{"formula": "BaCdTe2", "sg": "Cmc2_1, #36", "xc": "HSE", "calculated direct gap E_g^dir [eV]": 1.93}
{"formula": "K4LiBi2", "sg": "R-3m, #166", "xc": "GGA-PBE", "magnetic moment per atom [Bohr magnetons per atom]": 0.00}
{"formula": "Lu2Sc2NH4", "sg": "P-3m1, #164", "case": "wavelength: 720, thickness: 10", "xc": "PBE, for the best-conducting or the mean polarisation", "lowest plasmon energy (best-conducting or mean polarization) [eV]": 9.97}
{"formula": "Ni5Be2H2", "sg": "I4/mmm", "xc": "phonons alone in r2SCAN, at 300 K", "electron λ_mfp (300 K, r2SCAN) [nm]": 17.1}